{"compound": "α-cristobalite SiO2(101) with 4.9 single Si-OH groups per nm²", "system": "reaction O-SbI2* + H2O → O-SbI(OH)* + HI (co-reactant's ligand exchange; following O-H* + SbI3 → O-SbI2* + HI; the grafted Sb is bonded to one O of the surface), in-plane supercell area 1.63 nm²", "method": "transition-state theory on HSE06-D3(BJ)//r2SCAN+rVV10", "remark": "r2SCAN+rVV10 missed its lab check on barriers; a lower path may exist; the products lie above the transition state", "lg(k/s⁻¹), adsorbed state → TS, at 300 °C": 2.7, "lg(k/s⁻¹), adsorbed state → TS, at 400 °C": 4.0}